* wurtzite Al0.67Sc0.33N with As on 4.17% of the anion sites, stress-free, one quasi-random Al32Sc16N46As2 cell, lowest unconstrained path found for polarization reversal in 48 formula units: r2SCAN+rVV10 (remark: not checked against measurements) barrier height for polarization switching 63.2 meV per formula unit
* magnesium- and germanium-codoped wurtzite AlN, with 16.7% and 16.7% of cation sites occupied, respectively, stress-free, one Al32Mg8Ge8N48 SQS, homogeneous ferroelectric reversal along the path through the layered-hexagonal nonpolar reference: r2SCAN meta-GGA (remark: not checked against measurements) barrier height for polarization switching 261.7 meV per formula unit, ΔE(reversed − initial), same dopant site occupancy -1.9 meV per formula unit, half of the polarisation reversal 2P_s along the c-axis 132.4 μC/cm²
* wurtzite AlN with Zn on 16.7% of the cation sites and Si on 16.7% of the cation sites, (0001) film at -3% biaxial strain, one quasi-random Al32Zn8Si8N48 cell, uniform polarization reversal through the layered hexagonal structure: r2SCAN meta-GGA (remark: not checked against measurements) barrier height for polarization switching 678.2 meV per formula unit, ΔE(reversed − initial), same dopant site occupancy 0.4 meV per formula unit, half of the polarisation reversal 2P_s along the c-axis 151.7 μC/cm²
* Ti-substituted Pca2₁ HfO2, 6.25% of cation sites, (001) thin film, in-plane biaxial strain 0%, one Hf30Ti2O64 quasirandom supercell, homogeneous ferroelectric switching along the polar/spacer layer-exchange path: r2SCAN meta-GGA (remark: not checked against measurements) barrier height for polarization switching 34.0 meV per formula unit, ΔE(reversed − initial), same dopant site occupancy 0.0 meV per formula unit, half of the polarisation reversal 2P_s along the c-axis 51.2 μC/cm²
* polar o-ZrO2 with 6.25% of the cations replaced by Er and 1.56% of the O sites left vacant as compensation, (111) thin film, in-plane biaxial strain -2%, one Zr30Er2O63 quasirandom supercell, homogeneous ferroelectric switching along the polar/spacer layer-exchange path: r2SCAN meta-GGA (remark: not checked against measurements) barrier height for polarization switching 31.1 meV per formula unit, ΔE(reversed − initial), same dopant site occupancy 18.2 meV per formula unit, half of the polarisation reversal 2P_s along the c-axis 50.5 μC/cm²
* polar o-HfO2 with 6.25% of the cations replaced by La and 1.56% of the O sites left vacant as compensation, (001) film, 0% biaxial strain, one Hf30La2O63 SQS, lowest-barrier unconstrained switching path found, 32 f.u.: DFT-LDA (remark: not checked against measurements) barrier height for polarization switching 38.7 meV per formula unit
* wurtzite Zn0.67Mg0.33O with S on 8.33% of the anion sites, stress-free, one quasi-random Zn32Mg16O44S4 cell, lowest unconstrained path found for polarization reversal in 48 formula units: DFT (PBEsol) (remark: not checked against measurements) barrier height for polarization switching 52.6 meV per formula unit
* polar orthorhombic (Pca21) ZrO2 with La on 6.25% of the cation sites and compensating vacancies on 1.56% of the O sites, (111) film at -1% biaxial strain, one quasi-random Zr30La2O63 cell, uniform polarization reversal with the polar and spacer layers swapping roles: r2SCAN meta-GGA (remark: not checked against measurements) barrier height for polarization switching 37.7 meV per formula unit, ΔE(reversed − initial), same dopant site occupancy 28.1 meV per formula unit, half of the polarisation reversal 2P_s along the c-axis 45.1 μC/cm²
* polar orthorhombic (Pca21) HfO2 with Al on 6.25% of the cation sites and Nb on 6.25% of the cation sites, (001) film at -2% biaxial strain, one quasi-random Hf28Al2Nb2O64 cell, uniform polarization reversal with oxygen crossing the cation planes, through Pbcm: DFT-LDA (remark: not checked against measurements) barrier height for polarization switching 135.2 meV per formula unit, ΔE(reversed − initial), same dopant site occupancy 1.4 meV per formula unit, half of the polarisation reversal 2P_s along the c-axis 70.9 μC/cm²
* wurtzite ZnO with Ca on 25% of the cation sites, (0001) film at +1% biaxial strain, one quasi-random Zn36Ca12O48 cell, uniform polarization reversal through the layered hexagonal structure: r2SCAN+rVV10 (remark: not checked against measurements) barrier height for polarization switching 121.8 meV per formula unit, ΔE(reversed − initial), same dopant site occupancy 4.5 meV per formula unit, half of the polarisation reversal 2P_s along the c-axis 64.4 μC/cm²
* Ti-substituted Pca2₁ HfO2, 12.5% of cation sites, (001) thin film, in-plane biaxial strain 0%, one Hf28Ti4O64 quasirandom supercell, homogeneous ferroelectric switching along the polar/spacer layer-exchange path: DFT-LDA (remark: not checked against measurements) barrier height for polarization switching 49.2 meV per formula unit, ΔE(reversed − initial), same dopant site occupancy 0.3 meV per formula unit, half of the polarisation reversal 2P_s along the c-axis 58.4 μC/cm²
* strontium- and hafnium-codoped wurtzite GaN, with 12.5% and 12.5% of cation sites occupied, respectively, zero pressure, single Ga36Sr6Hf6N48 SQS realization, lowest switching path found with all atoms free to move independently, 48 f.u.: r2SCAN meta-GGA (remark: not checked against measurements) barrier height for polarization switching 63.7 meV per formula unit
* o-Hf0.5Zr0.5O2 (Pca2_1) anion-doped with Se on 3.12% of the anion sublattice, stress-free boundary conditions, one quasirandom Hf16Zr16O62Se2 simulation cell, whole-cell polarization switching that swaps polar and spacer layers: HSE06 on r2SCAN+rVV10 geometries (remark: not checked against measurements; may be too low, as this method's own top may lie elsewhere) barrier height for polarization switching 54.3 meV per formula unit
* polar orthorhombic (Pca21) Hf0.5Zr0.5O2 with Al on 6.25% of the cation sites and Ta on 6.25% of the cation sites, (001) film at -2% biaxial strain, one quasi-random Hf14Zr14Al2Ta2O64 cell, uniform polarization reversal through the tetragonal structure: r2SCAN meta-GGA (remark: not checked against measurements; the tetragonal structure is distorted) barrier height for polarization switching 63.4 meV per formula unit, ΔE(reversed − initial), same dopant site occupancy 3.6 meV per formula unit, half of the polarisation reversal 2P_s along the c-axis 54.8 μC/cm²
* Mg-doped, O-deficient Pca2_1 ZrO2 with Mg on 3.12% of cation sites and O vacancies on 1.56% (charge-compensating) plus 3.12% (uncompensated) of the O sites, stress-free boundary conditions, one quasirandom Zr31MgO61 simulation cell, whole-cell polarization switching that swaps polar and spacer layers: r2SCAN meta-GGA (remark: not checked against measurements) barrier height for polarization switching 36.4 meV per formula unit, ΔE(reversed − initial), same dopant site occupancy 28.2 meV per formula unit, half of the polarisation reversal 2P_s along the c-axis 44.9 μC/cm²
* sodium- and yttrium-codoped wurtzite ZnO, with 16.7% and 16.7% of cation sites occupied, respectively, zero pressure, single Zn32Na8Y8O48 SQS realization, lowest switching path found with all atoms free to move independently, 48 f.u.: DFT (PBEsol) (remark: not checked against measurements) barrier height for polarization switching 20.3 meV per formula unit
* Ti-substituted Pca2₁ ZrO2, 12.5% of cation sites, (001) thin film, in-plane biaxial strain 0%, one Zr28Ti4O64 quasirandom supercell, homogeneous ferroelectric switching along the polar/spacer layer-exchange path: DFT (PBEsol) (remark: not checked against measurements) barrier height for polarization switching 32.1 meV per formula unit, ΔE(reversed − initial), same dopant site occupancy -0.2 meV per formula unit, half of the polarisation reversal 2P_s along the c-axis 52.0 μC/cm²
* Hf0.5Zr0.5O2 in the polar orthorhombic (Pca2₁) phase with anion-site N (3.12%) and compensating vacancies on 1.56% of the O sites, uniform switching through the tetragonal structure, (111) film, ε_biax = 0%, one quasirandom Hf16Zr16O61N2 cell: DFT-LDA (remark: not checked against measurements) barrier height for polarization switching 43.7 meV per formula unit, ΔE(reversed − initial), same dopant site occupancy 12.3 meV per formula unit, half of the polarisation reversal 2P_s along the c-axis 51.9 μC/cm²
* polar o-HfO2 with 3.12% of the cations replaced by Sr and 1.56% of the O sites left vacant as compensation, uniform switching through the tetragonal structure, (001) film, ε_biax = +2%, one quasirandom Hf31SrO63 cell: DFT-LDA (remark: not checked against measurements; the tetragonal structure is no minimum here, so the path may pass by others) barrier height for polarization switching 63.5 meV per formula unit, ΔE(reversed − initial), same dopant site occupancy 21.3 meV per formula unit, half of the polarisation reversal 2P_s along the c-axis 46.2 μC/cm²
* wurtzite AlN with O on 6.25% of the anion sites and compensating vacancies on 2.08% of the cation sites, (0001) film at +2% biaxial strain, Al47N45O3 cell, uniform polarization reversal through the layered hexagonal structure: DFT (PBEsol) (remark: not checked against measurements) barrier height for polarization switching 227.7 meV per formula unit, ΔE(reversed − initial), same dopant site occupancy 0.0 meV per formula unit
* wurtzite GaN with Mg on 4.17% of the cation sites and Sn on 4.17% of the cation sites, stress-free, one quasi-random Ga44Mg2Sn2N48 cell, uniform polarization reversal through the layered hexagonal structure: DFT-LDA (remark: not checked against measurements) barrier height for polarization switching 447.0 meV per formula unit, ΔE(reversed − initial), same dopant site occupancy 0.9 meV per formula unit, half of the polarisation reversal 2P_s along the c-axis 134.5 μC/cm²
* polar orthorhombic (Pca21) Hf0.5Zr0.5O2 with Lu on 6.25% of the cation sites and compensating vacancies on 1.56% of the O sites, (001) film at 0% biaxial strain, one quasi-random Hf15Zr15Lu2O63 cell, uniform polarization reversal through the tetragonal structure: HSE06 on r2SCAN+rVV10 geometries (remark: not checked against measurements) barrier height for polarization switching 45.5 meV per formula unit
* polar orthorhombic (Pca21) HfO2 with Y on 6.25% of the cation sites and compensating vacancies on 1.56% of the O sites, with the dopants filling adjacent cation planes in turn, normal to the polar phase's c axis, stress-free, Hf30Y2O63 cell, uniform polarization reversal through the tetragonal structure: DFT-LDA (remark: not checked against measurements) barrier height for polarization switching 64.0 meV per formula unit, ΔE(reversed − initial), same dopant site occupancy 17.4 meV per formula unit
* polar o-Hf0.75Zr0.25O2 with 3.12% of the cations replaced by Ca and 1.56% of the O sites left vacant as compensation, zero external stress, single Hf23Zr8CaO63 SQS cell, concerted ferroelectric switching by O migration across the cation layers via Pbcm: HSE06 on r2SCAN+rVV10 geometries (remark: not checked against measurements) barrier height for polarization switching 186.1 meV per formula unit